Computed values

Compound  Case  Theory  Remark  Result
amorphous oxide of In and Ga in the atomic ratio 1:5  O atom (bonded to 3 Ga; 3.44 Å from the defect) at an O vacancy holding one H (charge -1; as H on metal; the missing O was bonded to 1 In and 2 Ga; nearest metals Ga at 1.6 Å, Ga at 2.0 Å, In at 2.2 Å, Ga at 3.3 Å and Ga at 3.3 Å)  r²SCAN  not checked against measurements; a learned potential made the glass; metals trap two of the electrons, and in HSE06 such forms are almost never as stable as charge +1; without the cell's charged background, about 0.2 eV higher per unit of positive charge; with the core hole its sign may differ  initial-state O 1s core-level binding energy shift relative to the O average in the defect-free film 0.24 eV; initial-state O 1s core-level binding energy shift relative to the same atom in the defect-free structure 0.00 eV
In-Ga-Zn oxide (amorphous, 3:1:2 metal atomic ratio)  O vacancy holding one H (charge -1; with two electrons trapped on metals)  r²SCAN  not checked against measurements; a learned potential made the glass; without the cell's charged background, about 0.2 eV higher per unit of positive charge; with the core hole its sign may differ; most sites may ionize in a larger cell; some sites aren't minima in HSE06; some sites include a lasting rearrangement of the glass; most sites are probably less stable than at charge +1  initial-state O 1s BE shift (avg. over O within 4 Å of the defect vs. same atoms without it, avg. of 22 sites) -0.06 eV; ΔBE(O 1s) (initial state, with defect minus without for the same atoms, mean over O at r ≤ 4 Å from the defect, min over 22 sites) -0.22 eV; initial-state O 1s core-electron binding energy shift (ΔCEBE) from the same atoms in the defect-free host, averaged over O within 4 Å of the defect, maximum of 22 sites sampled 0.12 eV